Calculations on the hafnium zirconium oxide Hf<sub>3</sub>ZrO<sub>8</sub> [#6] with DFT-r2SCAN yield a mean distance from Hf to its 9 nearest neighbours of 2.257 Å and a mean distance from Zr to its 9 nearest neighbours of 2.268 Å.